Pt$_{5}$CuP [P4/mmm], neutral missing Pt atom (V$_\text{Pt}$) (12-fold site), 28-atom cell, from the pure elements / r2SCAN+SOC (remark: doubtful: it includes the strain energy of another functional's geometry) / formation energy 1.09 eV
zinc-blende beryllium selenide [F$\bar{4}$3m], Pt-for-Be substitution (Pt$_\text{Be}$), 1 in 27 / DD-r2SCANH / theoretical largest gap near E$_{F}$ 1.643 eV / net spin magnetic moment per cell 2 μB / largest on-site spin moment 0.876 μB [observed: undoped BeSe (adamantine, F-43m): band gap 4.3 eV (300 K)]
VSnS$_{4}$ [P2$_{1}$/c], neutral missing vanadium atom (Va$_\text{V}$), 24-atom cell / r2SCAN / DOS within ~0.4 eV of E$_{F}$ 0.350 states/eV per atom / spin polarization P close to the Fermi level 21.24 % / net spin magnetic moment per cell 3.201 μB / largest on-site spin moment 1.961 μB
TaPdTe$_{5}$ [Cmcm] / LDA (remark: doubtful: it includes the strain energy of another functional's geometry) / formation enthalpy -0.27 eV/atom
cubic titanium trialuminide / r2SCAN-L / DOS within ~0.2 eV of E$_{F}$ 0.578 states/eV per atom / mean Fermi speed 5.163 10⁵ m/s
Nb5WMn4 [P4/mmm], (110) surface, 8.7 Å film / HSE06 (remark: doubtful) / workfunction 4.42 eV
Nb$_{2}$WSe$_{4}$S$_{2}$ [Cm] / rVV10 / formation enthalpy -0.75 eV/atom
La$_{3}$Ag$_{2}$Al$_{7}$ [R$\bar{3}$m], neutral missing Al atom (V$_\text{Al}$) (6-fold site), 48-atom cell / r2SCAN+D4 / DOS within ~0.4 eV of E$_{F}$ 0.427 states/eV per atom
Y$_{3}$InN$_{2}$ [P6$_{3}$/mmc], Lu-for-Y substitution (Lu$_\text{Y}$) (3-fold site), 1 in 18 / r2SCAN / substitution energy -0.11 eV
Zr4Ir4Cu4Al3Ga [P-43m] / PBEsol / formation enthalpy -0.61 eV/atom
CaCuBi (010) surface [Pnma], 6.9 Å film / HISS (remark: doubtful: it includes the strain energy of another functional's geometry) / surface formation energy 0.72 J/m²
Ta$_{4}$SnC$_{2}$As [P$\bar{6}$m2], Hf-for-Ta substitution (Hf$_\text{Ta}$) (site 1 of 2), 1 in 16 / PBEsol / DOS within ~0.4 eV of E$_{F}$ 0.398 states/eV per atom
ReO3-type scandium(III) fluoride, Pb-for-Sc substitution (Pb$_\text{Sc}$), 1 in 8 / B1WC / theoretical largest gap near E$_{F}$ 3.463 eV / theoretical gap between the highest occupied and lowest unoccupied levels 0.965 eV / net spin magnetic moment per cell 0.999 μB / largest on-site spin moment 0.406 μB
Sc$_{4}$HfRu (110) surface [P4/mmm], 9.0 Å film / HSE06 (remark: doubtful: it includes the strain energy of another functional's geometry) / surface formation energy 1.53 J/m²
Ag$_{6}$Cu [I4/mmm], neutral Cu-on-Ag antisite (Cu$_\text{Ag}$) (site 3 of 3), 35-atom cell / PBEsol / DOS within ~0.4 eV of E$_{F}$ 0.269 states/eV per atom
Cd$_{2}$Zn$_{5}$S$_{6}$Se [R3m], neutral Cd-on-Zn antisite (Cd$_\text{Zn}$) (site 1 of 5), 42-atom cell / HSE06 / theoretical largest gap near E$_{F}$ 1.800 eV / theoretical gap between the highest occupied and lowest unoccupied levels 1.800 eV
AlB3N3P [Imm2] / r2SCAN+D3(BJ) / theoretical band gap 0.00 eV
SrCa$_{2}$Zn$_{2}$ [P4/mbm], Mg-for-Zn substitution (Mg$_\text{Zn}$), 1 in 12 / HSE06 / DOS within ~0.4 eV of E$_{F}$ 0.621 states/eV per atom
Ti2Cr2CN3 [R-3m] / PBEsol / DOS within ~0.2 eV of E$_{F}$ 0.750 states/eV per atom / spin polarization P close to the Fermi level 41.59 % / shear modulus (VRH average) 164.3 GPa / isotropic Young's modulus in the Voigt–Reuss–Hill (VRH) scheme 412.4 GPa / C$_{11}$ 484.2 GPa / C$_{12}$ 164.3 GPa
TiPtAu (001) surface [P4/nmm], 8.5 Å film / r2SCAN / workfunction 5.05 eV
YCoSb$_{2}$ [P4/nmm] / LDA / magnetization M 0.21 μB/atom
Pt$_{5}$Al (10$\bar{1}$0) surface [P$\bar{6}$2m], 8.3 Å film / TASK / workfunction 5.08 eV
W4AlIn3O16 [P-1] / CHGNet 0.3.0 (machine-learned potential) / polycrystalline shear wave velocity 2.574 km/s / elastic Debye temperature θ$_{D}$ 374.0 K
MnFe2Co [Pmm2], (110) surface, 5.7 Å film / PBEsol / workfunction 4.32 eV